{"formula": "rutile TiO2", "case": "Ta-on-Ti substitution (Ta_Ti), charge +1, atom: Ti with 6 O at 1.94 to 1.99 Å, 4.6 Å from the defect", "xc": "PBEsol ΔSCF on r2SCAN geometries", "remark": "such values missed their lab check, which had only other elements", "change in titanium 2p binding energy from its perfect-crystal value [eV]": -0.02}
{"formula": "ordered Hf0.5Zr0.5O2", "sg": "Pc", "case": "La-on-Zr substitution paired with a W-on-Hf substitution (La_Zr–W_Hf), ordered alloy, lowest-energy configuration for each charge state", "xc": "DFT-HSE06", "remark": "the supercell may bias an open shell's anisotropy; not checked against measurements", "lowest principal elastic dipole moment at charge 0 (positive sign: defect expands the lattice) [eV]": 9.2, "P2 (q = 0), elastic dipole tensor eigenvalue with P1 ≤ P2 ≤ P3 (positive for expansion) [eV]": 11.5, "largest principal value of the elastic dipole tensor in charge state 0 (positive for lattice expansion) [eV]": 17.6}
{"formula": "substitutional W on a Si site at the C54 TiSi2(001)/Si-terminated 3C-SiC(111) coincidence interface", "case": "lowest-energy site, 0.59 nm² per solute atom, 3:7 surface-cell supercell match, 10.7° in-plane twist, strain of 1.6% and 1% applied to SiC, a < b < c", "xc": "DFT-r2SCAN", "remark": "an idealized interface, with no sites tried inside the SiC", "distance between the tungsten solute and its closest silicon neighbor [angstrom]": 2.43, "distance between the tungsten solute and its closest titanium neighbor [angstrom]": 2.65, "Bader partial charge of the W impurity atom [e]": -0.11, "Hirshfeld spin moment of the W solute [μB]": 0.00, "Voronoi volume VV of solute W [Å^3]": 14.1}
{"formula": "B diffusion along the Σ13 (31-40)[0001] symmetric tilt grain boundary in hcp Ru", "xc": "RPBE", "remark": "the same calculation in r2SCAN missed its lab check", "segregation energy referenced to the solute's lowest-energy site in bulk Ru (negative values favor segregation) [eV]": -1.64}
{"formula": "reaction Al(CH3)3* → Al(CH3)2* + CH3* on Rh(111) precovered with 1.3 hfac per nm²", "case": "1.57 nm² cell, hfac: hexafluoroacetylacetonate", "xc": "r2SCAN+rVV10//rev-vdW-DF2", "remark": "the same calculation in rev-vdW-DF2 missed its lab check on clean surfaces' barriers; the slab's lower magnetic state isn't used; the clean surface's cell may differ in width", "ETS(covered) − ETS(clean), both relative to the gas phase [eV]": 0.04}
{"formula": "Al(CH3)2Cl(ads) → Al(CH3)Cl(ads) + CH3(ads) on RhAl(110) (Al/Rh termination, Al precoverage 15.8 nm⁻²)", "case": "1.01 nm² surface supercell", "xc": "harmonic transition-state theory on optB88-vdW//rev-vdW-DF2", "remark": "the same calculation in rev-vdW-DF2 missed its lab check on clean surfaces' barriers; the surface itself rearranges; may be too fast, as any rise to the separated fragments isn't counted", "log10 kf(200 °C) in s⁻¹": 12.4, "log10 kf(300 °C) in s⁻¹": 12.4, "log10 kf(400 °C) in s⁻¹": 12.4, "base-10 logarithm of the reactive sticking coefficient at 300 °C": 0.0}
{"formula": "surface-hydroxylated m-ZrO2(-111) (4.5 OH_br/nm²)", "case": "N atom (in C4H13N2Si; bonded to 2 C and Si, and to Zr of the surface) of the adsorbed product of the step O-H* + SiH(NMe2)3 → O-SiH(NMe2)2* + HNMe2, surface concentration Γ = 0.75 nm⁻²", "xc": "r2SCAN+rVV10", "remark": "the product may have lower forms", "shortest N-C bond distance [angstrom]": 1.47, "distance from N to its farthest bonded C neighbor [angstrom]": 1.48, "N–Si bond length [angstrom]": 1.80, "nitrogen–zirconium bond distance to the surface [angstrom]": 2.50, "height z (z = 0 at the top heavy atom of the adsorbate-free surface) [angstrom]": 1.3}
{"formula": "gas-phase ligand exchange Sc(Me-amd)Cp2 + Si2H6 → ScHCp2 + CH3NC(CH3)N(CH3)SiH2SiH3", "case": "Me-amd: N,N'-dimethylacetamidinate", "xc": "PW6B95-D3(BJ)//ωB97X-D3(BJ)", "remark": "not checked against measurements", "heat of reaction ΔH at 298 K [kJ mol⁻¹]": 144.0}
{"formula": "zircon (ZrSiO4)", "case": "Si-site vacancy (V_Si), spin-polarized, total moment 1 μB at charge state -1 and 0 μB at charge state -2, not the lowest-energy structure but a metastable one at charge state -2", "xc": "HISS", "remark": "one charge is never the lowest (negative U); one vibration describes it poorly; such barriers missed their lab check, and real ones can be far lower", "classical barrier to electron trapping by the defect in charge state -1, from configuration-coordinate curves [eV]": 0.43, "Marcus-theory energy barrier to electron capture, initial charge -1 [eV]": 0.08, "classical thermal barrier for hole capture from the 1D configuration-coordinate model, starting charge state -2 [eV]": 1.64, "Marcus barrier for hole capture in charge state -2 [eV]": 0.66}
{"formula": "baddeleyite-type HfO2", "case": "Ca-on-Hf substitution paired with a F-on-O substitution (Ca_Hf–F_O), ground-state configuration in each charge state", "xc": "DFT-r2SCAN", "remark": "not checked against measurements", "lowest eigenvalue of the elastic dipole tensor in charge state -1, with the Fermi level at the VBM (positive for lattice expansion) [eV]": 6.8, "P2 (principal elastic dipole components ordered P1 ≤ P2 ≤ P3, positive = expansive), q = -1, EF = E_VBM [eV]": 8.3, "largest principal elastic dipole component, q = -1, Fermi level referenced to and set at the VBM (positive sign for lattice dilation) [eV]": 14.7}
{"formula": "BF3 adsorbed on the clean β-Si3N4(0001) surface", "case": "non-dissociative adsorption, θ = 0.67 nm⁻²", "xc": "ωB97M-V//r2SCAN+rVV10", "remark": "not checked against measurements; the surface is metastable, as it has a lower form; at best metastable, as a reacted form is lower in r2SCAN+rVV10", "ΔE_ads (negative means binding) [eV]": -0.43}
{"formula": "amorphous InGaZnO4 (cooled at 3 K/ps)", "case": "metal with a share of the trapped electrons at interstitial H (charge -1; with two electrons trapped on metals)", "xc": "DFT-r2SCAN", "remark": "such values missed their lab check; a learned potential made the glass; some sites may ionize in a larger cell; most sites include a lasting rearrangement of the glass; most sites are probably less stable than at charge +1", "mean abs(C_Q) of ⁶⁷Zn for 6 sites with Zn as that atom [MHz]": 23.4, "minimum absolute nuclear quadrupole coupling constant C_Q of zinc-67 among 6 sites where that atom is zinc [MHz]": 7.7, "max abs(C_Q) of ⁶⁷Zn over 6 sites where the atom is Zn [MHz]": 47.3, "spread (1 s.d.) in the absolute value of the nuclear quadrupole coupling constant C_Q of ⁶⁷Zn among 6 sites where the atom is zinc [MHz]": 13.1, "⁷¹Ga QCC magnitude (C_Q), avg. of 11 sites where the metal is Ga [MHz]": 20.2, "min abs(C_Q) of ⁷¹Ga for 11 sites with Ga as that atom [MHz]": 7.3}
{"formula": "Al(C2H5)3Cl at Al-terminated ZrAl3(110) (D0₂₃ phase)", "xc": "r2SCAN+rVV10//rev-vdW-DF2", "remark": "the same calculation in rev-vdW-DF2 missed its lab check", "formation energy referenced to solid Al and gas-phase CH4, HCl and H2 [eV]": 2.01}
{"formula": "amorphous Hf0.5Zr0.5O2 on an amorphous SiO2 substrate", "case": "O atom (bonded to 1 Si at 1.60 Å and 1 Hf at 2.00 Å with an angle of 101°; 2.3 Å from the defect's centre; 1.4 Å into the amorphous SiO2 from the interface) at interstitial H (charge -1; 2.5 Å into the amorphous SiO2 from the interface) in a stack", "xc": "PBEsol ΔSCF on HSE06 geometries", "remark": "atoms' shifts narrowly missed their lab check; one small model of the interface; includes this model's interface dipole", "O 1s XPS peak shift toward higher binding energy from the average position inside the amorphous Hf0.5Zr0.5O2 before the defect is introduced [eV]": -0.09, "initial-state O 1s CLS vs. the mean line of the defect-free a-Hf0.5Zr0.5O2 interior [eV]": -1.00, "total minus initial-state O 1s BE shift, both measured from the mean line inside the amorphous Hf0.5Zr0.5O2 with the defect absent [eV]": 0.91}
{"formula": "amorphous In-Ga-Zn oxide (In:Ga:Zn = 5:1:3)", "case": "O atom (bonded to 1 In, 1 Ga and 1 Zn at 1.83 to 2.13 Å), defect-free, quenched sample 5", "xc": "DFT-r2SCAN", "remark": "such values missed their lab check; a learned potential made the glass", "¹⁷O quadrupole coupling constant (C_Q) [MHz]": 4.34, "electric-field-gradient (EFG) asymmetry η": 0.52}
{"formula": "solid Os(C6H8)(C6H6) (C6H8 has SMILES C1=CCCC=C1)", "case": "hypothetical molecular crystal, packing as in the Ru analogue, space group P212121, 4 formula units per primitive cell", "xc": "PBE0-D4//rev-vdW-DF2", "remark": "the same calculation in rev-vdW-DF2 missed its lab check on differences between like compounds; melting and decomposition are ignored; this method overstates metal-organics' vapor pressures, on average over tenfold", "log10 of the vapor pressure in Pa at 25 °C": 0.5, "log10 of the vapor pressure in Pa at 50 °C": 1.7, "log10 of the vapor pressure in Pa at 100 °C": 3.6, "log10 of the vapor pressure in Pa at 150 °C": 5.0, "sublimation point at 1 Torr [K]": 333}